Simulation summary

WC run on AuCu4Mg2Zn2 in Imm2 (remark: doubtful: it includes the strain energy of another functional's geometry) finished: ΔH_mix relative to AuCu4Zn4 (I4/mmm) and AuCu4Mg4 (I4/mmm) = -16.19 meV per atom